[r²SCAN] Cu on the Co site at the Σ11 (113)[1-10] symmetric tilt grain boundary in fluorite CoSi2, X_Co substitutional at the GB, distance to GB plane 3.6 Å, one X atom per 0.94 nm² (remark: not checked against measurements): energy change on moving the solute from a substitutional site in bulk CoSi2 to the segregation site = 0.10 eV